Formula & Space group & Case & Theory & Result \\
\hline
CdAuSb & P63mc & on the lattice of MgAuSb & HSE03 & density of states within about 0.2 eV of the Fermi level 0.278 states/eV per atom \\
palladium lithium antimonide Pd$_5$Li$_2$Sb & I4/mmm & - & r²SCAN & density of states within about 0.2 eV of the Fermi level 0.394 states/eV per atom \\
intermetallic La$_3$RuSn & Pm-3m & pressure: 4 GPa & GGA-PBEsol & density of states within about 0.2 eV of the Fermi level 0.563 states/eV per atom \\
strontium barium yttrium telluride SrBa$_2$YTe$_4$ & P2/m & - & AM05 & density of states within about 0.2 eV of the Fermi level 0.320 states/eV per atom \\
intermetallic Zr$_2$CrRh & Cmmm & - & r²SCAN & density of states within about 0.2 eV of the Fermi level 0.872 states/eV per atom; spin polarisation near the Fermi level -43.36 %; largest spin moment on one atom 2.071 μB \\
intermetallic W$_5$Rh & P4/mmm & - & optB86b-vdW & density of states within about 0.2 eV of the Fermi level 1.051 states/eV per atom \\
VCrPt6 & P4/mmm & -1.5% biaxial strain in the (001) plane & r2SCAN+SOC & density of states within about 0.2 eV of the Fermi level 0.915 states/eV per atom; largest spin moment on one atom 3.358 μB; largest orbital moment on one atom, in size 0.092 μB \\
intermetallic BaAl$_4$ & I4/mmm & +1.5% (001) biaxial strain, out-of-plane dimension fixed & PBEsol+D3 & density of states within about 0.2 eV of the Fermi level 0.289 states/eV per atom; energy relative to the unstrained cell 3.843 meV/atom; mean in-plane stress, positive in tension 1.728 GPa \\